## Na2MgSnSe4 [I-4], (100) facet, film 17.2 angstroms in thickness
HSE06 results
calculated energy gap: 2.47 eV

## ZrHf2SeS5 [Cm]
LDA results
calculated energy gap: 0.68 eV

## LiCaGaN2 [P21/c], (010) facet, film 10.3 angstroms in thickness
HSE06 results
calculated energy gap: 2.73 eV

## MnCoPdAu6 [Cm]
PBEsol+DMFT results
calculated energy gap: 0.00 eV